First-principles data

## intermetallic La$_2$Pt$_4$Zn$_3$Ga (P$\bar{4}$m2)
r²SCAN results
shear modulus: 22.8 GPa
E-modulus: 64.4 GPa
Poisson's ratio ν: 0.41
density: 11.4 g/cm³
bulk modulus: 121 GPa
universal elastic anisotropy (A$_U$): 0.55